Computed values

Sc2TiZn (P4/mmm) | r2SCAN | modulus of rigidity: 45.9 GPa | Young's modulus (Y): 114 GPa | Poisson's ratio: 0.25 | ρ<sub>calc</sub>: 4.23 g/cc | K: 74.7 GPa | universal elastic anisotropy (A<sub>U</sub>): 1.3
tetragonal cesium silver chloride Cs<sub>2</sub>AgCl<sub>5</sub> (I4mm, no. 107) | r²SCAN+SOC | SOC-corrected r2SCAN band gap: 0.55 eV
tetragonal intermetallic ZrV<sub>2</sub>Al<sub>5</sub> (I4/mmm, no. 139) | r2SCAN | EFG V<sub>zz</sub> (Zr): 1.77 ×10²¹ V/m² | quadrupole asymmetry parameter for zirconium: 0.00 | absolute value of eQV_zz/h at the zirconium nucleus: 7.51 MHz | highest Zr NQR frequency: 2.25 MHz | EFG V<sub>zz</sub> (V): 1.59 ×10²¹ V/m² | quadrupole asymmetry parameter for vanadium: 0.00
monoclinic NbS<sub>2</sub>I<sub>2</sub> (C2/m, no. 12) | r²SCAN+rVV10 shifted to the HSE06 gap | refractive index at 589 nm at 37° to the c axis: 2.55 | refractive index n along [010] at λ = 589 nm: 2.86 | refractive index at 589 nm in a direction 18° from the a axis: 2.90